DFT results

crystal, system, functional, remark, bond-averaged S–Al ICOHP for added S with 3-fold Al coordination and at least one bonded Al more than 0.6 Å above it [eV], mean ICOBI per S–Al bond for added S coordinated to 3 Al and lying more than 0.6 Å below at least one of them
Al(110) + 13.3 S/nm² (adsorbed on the bare surface), 0.90 nm² slab cell, r2SCAN+rVV10, "a rebuilt layer, which a real surface needn't reach; from a provisional projection", -4.66, 0.65